DFT results

Within TASK, an extra carbon atom in an interstitial position near the SiO₂/SiC(11-20) boundary (4H polytype) (in amorphous SiO₂, 0.9 Å from interface 1, coordinated by 1 C and 2 Si in charge state +2 and by 1 C and 2 Si in charge state -2) (remark: one site in one model; includes a wider rearrangement of the stack; the defect moves or rebonds away from this site; the same calculation in HSE06 missed its lab check) is found to have a transition level above valence band of 4H-SiC (0/-1) of 2.05 eV.